formula & space group & case & theory & remark & result \\
\hline
a-In–Ga–Zn–O with cation ratio In:Ga:Zn = 2:1:3 & - & O atom (bonded to 1 Ga and 3 Zn; to 4 Zn without the defect; 1.74 Å from the defect) at an O vacancy (charge +2; the missing O was bonded to 2 Ga and 1 Zn; nearest metals Ga at 1.4 Å, Zn at 2.2 Å, Ga at 2.5 Å, Zn at 2.7 Å and Zn at 2.8 Å) & r²SCAN & such values missed their lab check; a learned potential made the glass; includes a lasting rearrangement of the glass & C_Q(¹⁷O) 4.84 MHz; electric field gradient asymmetry parameter 0.67 \\
tetragonal SrTiO3 & I4/mcm & Pt on Ti's site, net spin 1 μB at charge +1 and 0 μB at charge 0 & HISS + one-dimensional multiphonon theory with HSE06 coupling & depends on the cell's size; may include a distortion of the host itself; such values missed their lab check badly, and real capture can be far faster & direct multiphonon-emission cross section for valence-band hole capture at 300 K, q = 0 8e-16 cm² \\
gaseous CoCp(vtms) & - & name: (cyclopentadienyl)(vinyltrimethylsilane)cobalt & G0W0@ωB97X-D3(BJ)//ωB97X-D3(BJ) & not checked against measurements & binding energy of occupied level 1, counted from the highest, with levels of like energy grouped 7.3 eV; binding energy of occupied level 2, counted from the highest, with levels of like energy grouped 7.6 eV; binding energy of occupied level 3, counted from the highest, with levels of like energy grouped 7.8 eV; binding energy of occupied level 4, counted from the highest, with levels of like energy grouped 8.0 eV; binding energy of occupied level 5, counted from the highest, with levels of like energy grouped 8.1 eV; binding energy of occupied level 6, counted from the highest, with levels of like energy grouped 8.3 eV \\
short-circuited VN(001)/KNbO₃(001)/VN(001) heterostructure with KNbO₃ in the tetragonal P4mm phase & - & 16 cation planes thick, ending in NbO2 below and KO above, rock-salt VN strained to fit the film, started as one domain, polarized toward the top interface, polarity named as it started & r2SCAN+rVV10 & not checked against measurements; the film split into two opposed domains, so its polarization and field are only means & out-of-plane strain ε_zz in the middle of the film (vs. bulk at the same in-plane lattice constants) -0.8 % \\
NH₂/H-terminated GaN(10-10) (one NH₂ on each top-layer Ga, one H on each top-layer N) & - & O atom (in CO; bonded to C; accepting an H bond from N) of reacted CO (turned into CH2NO (with NH2 from the slab, on Ga)), 1.01 nm⁻² coverage & r2SCAN on r2SCAN+rVV10 geometries & other products may be lower & atoms-in-molecules (AIM) charge on O in the ground state -1.21 e; final-state Bader charge of O, including the core-hole charge -0.71 e; increase in the adsorbate's Bader electron population with the core hole (an overestimate of the charge transfer) 0.52 \\
the reaction CH3CH* → CH3C* + H* on Al-terminated Ni2Al3(10-11) & - & - & optB88-vdW//rev-vdW-DF2 & not checked against measurements & ΔE of reaction with adsorbates at infinite separation -0.42 eV \\
hydroxylated rutile SnO₂ (110) surface with terminal and bridging OH densities of 4.7 and 4.7 nm⁻² respectively & - & reaction OH* + MeOH → OMe* + H2O (surface group's replacement), lateral cell area of 1.29 nm² & r2SCAN+rVV10 & sensitive to the slab's thickness & change in zero-point energy on adsorption, before reaction 0.08 eV; zero-point correction to ΔE_rxn, from the separated reactants to the separated products -0.05 eV \\
argutite (GeO₂) & - & nitrogen substituting for oxygen adjacent to nitrogen substituting for oxygen, +1 charge state, S = 1/2, symmetry close to C1 & DD-PBE0 on HSE06 geometries & this charge is never the stable one & integrated spin density summed over all Ge sites 0.04 electrons; integrated spin density summed over all N sites 0.81 electrons; integrated spin density summed over all O sites 0.15 electrons \\
monoclinic P21/c Hf₀.₅Zr₀.₅O₂ with 6.25% cation-site Tb doping and 1.56% of O sites vacant for charge compensation & - & zero stress, one Hf₁₅Zr₁₅Tb₂O₆₃ special quasirandom structure (SQS) & r2SCAN+rVV10 & not checked against measurements & pseudocubic lattice parameter, shortest axis 5.151 Å; intermediate edge length of the pseudocubic cell 5.211 Å; maximum pseudocubic lattice parameter 5.313 Å \\
HfZrO4 & Pc & Al on Hf's site next to Ti on Hf's site, polar orthorhombic phase, Hf and Zr in alternate (001) planes, charge 0, spin 1/2, about C1 symmetry, nucleus: Zr with 7 O at 2.01 to 2.28 Å, 2.25 Å from the atom with the most spin & HSE & a lower, rearranged state exists; the isotropic part is numerically unsure by about 3 MHz; the isotropic part lacks core polarization & zirconium-91 principal hyperfine coupling (smallest in magnitude) 5.03 MHz; intermediate-magnitude principal value of the ⁹¹Zr hyperfine tensor 6.26 MHz; ⁹¹Zr hyperfine interaction tensor eigenvalue of greatest magnitude 6.75 MHz \\
cubic Y₂O₃ & Ia-3, cubic & aluminum substituting for yttrium adjacent to an oxygen vacancy, charge +2, on the Y site with 6 O at 2.25 to 2.33 Å, atom: Al with 4 O at 1.82 to 1.85 Å, part of the defect & PBEsol ΔSCF on r2SCAN geometries & such values missed their lab check, which had only other elements & Al 2p binding energy minus that of aluminum substituting for yttrium in charge state 0 0.43 eV \\
decomposition of SiH₂I₂* to SiHI₂* + H* over silicon-terminated tetragonal MoSi₂(112) with preadsorbed iodine (5.6 atoms/nm²) & - & lateral cell area: 1.24 nm² & harmonic transition-state theory on rev-vdW-DF2 & this method missed its lab check on clean surfaces' barriers; the barrier may be far too high, as the path may not begin at the reactant's lowest pose; the surface itself rearranges; the layer rearranges into a higher form than its reference, and a lower one may exist; the search may have missed a lower arrangement of the layer & log₁₀ of the reaction probability per gas-surface collision at 300 °C, without blocking by the layer -12.1 \\
diamond (C) & - & substitutional oxygen atom adjacent to a substitutional tin atom, charge state -2, C1 symmetry, close to Cs & PBEsol at r2SCAN's lattice & - & O-C bond distance at the defect site 1.273 Å \\
clean germanium (001) surface with a 2×1 reconstruction & - & reaction H2S(g) → SH* + H* (dissociative adsorption) at neighbouring atoms of two dimers in one row (bare Ge and bare Ge), lateral cell area of 2.56 nm² & HSE06-D3(BJ)//r2SCAN+rVV10 & r2SCAN+rVV10 missed its lab check on barriers & ΔE‡ (from the adsorbed state) 0.33 eV; TS energy vs. separated reactants -0.51 eV; ΔE‡_rev 0.98 eV \\
a-In–Ga–Zn–O with cation ratio In:Ga:Zn = 1:4:1 & - & O atom (bonded to 2 Ga and 1 Zn; 3.71 Å from the defect) at an O vacancy holding two H (charge +2; as one H on metal and a hydroxyl; the missing O was bonded to 1 In, 1 Ga and 1 Zn; nearest metals Ga at 2.0 Å, In at 2.2 Å, Zn at 2.2 Å, Ga at 3.2 Å and Ga at 3.8 Å) & LAK on r2SCAN geometries & such values missed their lab check; a learned potential made the glass & C_Q(¹⁷O) 4.92 MHz \\
amorphous In-Ga-O with In:Ga = 3:1 & - & H atom (neighbours In at 1.81 Å (which has 5 O), In at 1.92 Å (5 O); nearest O at 2.60 and 2.61 Å; H at 2.06 Å) at an O vacancy holding two H (charge 0; as two H on metals; the missing O was bonded to 4 In; nearest metals In at 2.2 Å, In at 2.2 Å, In at 2.2 Å, In at 2.4 Å and In at 3.7 Å) & LAK on r2SCAN geometries & such values missed their lab check, which had only other elements; a learned potential made the glass & C_Q (e²qQ/h) of ²H 0.057 MHz; electric field gradient asymmetry parameter 0.51 \\
rutile GeO2 (P42/mnm) with Ce on 4.17% of the Ge sites (1.5×10²¹ cm⁻³) & - & periodic array of neutral dopants, at the undoped r2SCAN lattice, site symmetry mmm, no spin-orbit coupling & LAK on r2SCAN geometries & the same calculation in HSE06 missed its lab check; another form is close in energy, and other methods may prefer it; other states lie between the host-like edges & calculated bandgap shift upon doping, measured between the host-like band edges 0.268 eV \\
O interstitial in amorphous In-Zn-O (In:Zn = 5:1) & - & at a site where it sits at charge 0 as a peroxide ion, one O bonded to Zn at 2.02 and 2.04 Å and In at 2.26 Å, the other O to In at 2.14 and 2.15 Å & DD-PBE0 & a learned potential made the glass; not checked against measurements, and a related check on crystals missed; a single hole may be bound too weakly; one site in one model; includes a lasting rearrangement of the glass & correlation energy U including structural relaxation 0.45 eV \\
bare β-Si₃N₄ (10-10) surface & - & O atom (bonded to 2 O) of intact adsorbed O3, 0.76 nm⁻² coverage & r2SCAN ΔSCF on r2SCAN+rVV10 geometries & not checked against measurements; a bond of the surface opens; less sure, as electrons probably drifted into a level that the hole pulls down & O 1s core-level shift relative to O bonded to 2 O in gas-phase O₃ -7.06 eV; screening contribution to the O 1s CLS vs. O bonded to 2 O in gas-phase O₃ -3.10 eV \\
the reaction SiHCl3* → SiHCl2* + Cl* on Si-terminated IrSi(011) (axes b < a < c) precovered with 19.1 Ir per nm² & - & 1.57 nm² cell & rev-vdW-DF2 & the surface itself rearranges; the saddle is mainly another motion than the bond's breaking & Cl-Si bond length in the transition state (breaking bond) 2.06 Å; imaginary frequency of the transition state (magnitude, rigid slab) 89 cm⁻¹; net Bader charge of the adsorbate at the transition state 0.08 e; zero-point energy correction to the forward activation energy 0.00 eV \\
amorphous In-Ga-Zn oxide (In:Ga:Zn = 1:3:2) & - & O atom (neighbours Ga at 1.87 Å (which has 4 O), Zn at 1.88 Å (3 O), In at 2.07 Å (5 O); 3.83 Å from the defect) at an O vacancy (charge 0; the missing O was bonded to 2 In, 1 Ga and 1 Zn; nearest metals In at 1.8 Å, Zn at 1.9 Å, In at 2.3 Å, Zn at 3.2 Å and Ga at 3.2 Å) & r2SCAN with a full core hole & such values missed their lab check; a learned potential made the glass; includes a lasting rearrangement of the glass & O K-edge absorption onset shift relative to the same atom without the defect -0.42 eV; O K-edge XAS centroid shift vs. the same atom in the defect-free structure 0.36 eV \\
polar orthorhombic (Pca21) ZrO2 with uncompensated vacancies on 3.12% of the O sites & - & clamped to the polar phase's (001) plane at +2% biaxial strain, in its own lowest orientation, Zr32O62 cell & r²SCAN & not checked against measurements & pseudocubic lattice parameter, shortest axis 5.009 Å; intermediate edge length of the pseudocubic cell 5.175 Å; maximum pseudocubic lattice parameter 5.388 Å \\
a-In–Ga–Zn–O with cation ratio In:Ga:Zn = 1:1:2 & - & O atom (bonded to 2 In, 1 Ga and 1 Zn; 2.92 Å from the defect) at interstitial H (charge -1; as H on metal; nearest metals Zn at 1.8 Å, Zn at 1.8 Å, Zn at 2.5 Å, Zn at 2.7 Å and In at 3.0 Å) & r²SCAN & such values missed their lab check; a learned potential made the glass; usually not the lowest form at this charge & C_Q(¹⁷O) 2.77 MHz; electric field gradient asymmetry parameter 0.38 \\
transition state of the gas-phase silylation Pt(MeCp)(CH3)3 + SiHCl3 → Pt(SiCl3)(MeCp)(CH3)2 + CH4 & - & along the singlet reaction coordinate & ωB97X-D3(BJ) & - & magnitude of the imaginary wavenumber 523 cm⁻¹; platinum–hydrogen interatomic distance for the additional bond joining the reactants 1.54 Å; Mayer bond order of the additional Pt–H bond between the two reactants 0.60; carbon–silicon interatomic distance for the additional bond joining the reactants 2.71 Å; Mayer bond order of the additional C–Si bond between the two reactants 0.22; sum of Hirshfeld atomic charges Σq over the fragment from reactant 1 0.02 e \\
MFM capacitor at V = 0 (film: Pca21 Hf₀.₅Zr₀.₅O₂ (001), both electrodes: Mo (110)) & - & 8 cation planes thick, ordered alloy, bcc Mo strained to fit the film, abrupt single-domain model, polarization counted from cubic fluorite, with Ru in place of the metal of the electrode's first plane at its top interface, polarized toward the top interface, at the interface that the polarization points away from & r2SCAN+rVV10 & not checked against measurements; an electrode reconstructed & d(outermost film cations–first electrode plane) 2.81 Å; first-layer buckling of the electrode 0.27 Å; net Bader charge on the half of the electrode adjacent to the interface 3.30 e/nm²; ⟨q_Bader⟩ of the film's outermost O atoms -1.24 e; maximum vertical offset Δz of the film's O from its outermost cations (positive toward the electrode) 1.50 Å \\
sapphire (Al₂O₃) & - & chlorine substituting for oxygen, charge +1, C2 symmetry, atom: the defect's Cl, with 4 Al and 2 O as neighbours & PBEsol at r2SCAN's lattice & - & ω_E (stiffest axis, all other atoms clamped) 477 cm⁻¹ \\
InP & - & platinum substituting for indium, M_tot = 3 μ_B at q = 0, M_tot = 2 μ_B at q = -1 & HISS & the spin is unsure; from an extrapolated curve; such barriers missed their lab check, and real ones can be far lower & classical h⁺ capture barrier (CCD curve crossing, q_initial = -1) 0.52 eV \\
the aqueous cleavage of the Si-O bond of SiH2(GeH3)-OH (a cluster model of SiGe) by HF & - & 3 further explicit waters, etchant at 1 mol/L, associative path & ωB97M-V/C-PCM//B3LYP-D4 & this method missed its lab check; in ωB97M-V/SMD it lies below a neighboring minimum, so is no barrier from that side & Gibbs free energy of the first transition state (Si-F bond formation and 2 H transfers) relative to the separated reactants at 25 °C 61.3 kJ mol⁻¹; relative Gibbs energy of TS2 (2 H transfers, 25 °C, separated reactants = 0) 58.4 kJ mol⁻¹ \\
HfN & Fm-3m, cubic & F randomly substituted for N, concentration 6% on the nitrogen sublattice, 2.9 per 100 sites overall & GGA-PBEsol & - & typical nearest-neighbor distance d(F–F) 5.22 Å; typical d_NN(F→N) 3.00 Å; typical d_NN(F→Hf) 2.31 Å; typical nearest-neighbor distance d(N–N) 3.15 Å; typical d_NN(N→Hf) 2.23 Å; typical nearest-neighbor distance d(Hf–Hf) 3.07 Å \\
a-Ga₂O₃ & - & Ga atom (neighbours O at 1.85, 1.86 and 1.94 Å; H at 1.49 Å; nearest metal Ga at 2.91 Å; 1.49 Å from the defect) at interstitial H (charge -1; as H on metal; nearest metals Ga at 1.5 Å, Ga at 2.5 Å, Ga at 2.8 Å, Ga at 3.2 Å and Ga at 3.4 Å) & HSE06 on r2SCAN geometries & such values missed their lab check; a learned potential made the glass; usually not the lowest form at this charge & ⁷¹Ga quadrupole coupling C_Q (eQV_zz/h) -47.4 MHz; electric field gradient asymmetry parameter 0.10 \\
clean (0001) facet of hexagonal La₂O₃ & - & band of the Hf-O stretch of O bonded to Hf and two La (one mode per cell) at the reacting site after the step HfCl4 → HfCl3* + Cl*, A_cell = 1.2 nm² & GGA-PBEsol & not checked against measurements; other bonds also changed, which the equation doesn't show; the product may have lower forms; rough, from few k-points & infrared band strength per cell, summed over the two in-plane axes 78 km/mol \\
a-Al₂O₃/a-InGaZn₄O₇ stack & - & Al atom (bonded to 3 O at 1.77 to 1.79 Å and 1 N at 1.78 Å; bonded to the added N; 5.1 Å into the amorphous Al2O3 from the interface) at an O vacancy with added N (charge -1; 5.3 Å into the amorphous Al2O3 from the interface) in a stack & r2SCAN ΔSCF on HSE06 geometries & atoms' shifts narrowly missed their lab check; one small model of the interface; the frozen core made Al's shifts 12% off in test molecules & aluminum 2p binding energy minus its average over the interior of the amorphous Al₂O₃ lacking the defect -1.10 eV \\